- low-density a-InGaZnO4 (ρ = 5.24 g/cm³), O atom (neighbours Ga at 1.85 Å (which has 4 O), Zn at 2.10 Å (4 O), In at 2.22 Å (5 O), In at 2.25 Å (5 O)), undefected host, quenched structure no. 7: HSE06 ΔSCF on r2SCAN geometries (remark: not checked against measurements; a learned potential made the glass) O 1s core-level binding energy shift relative to the O average in the defect-free film -0.07 eV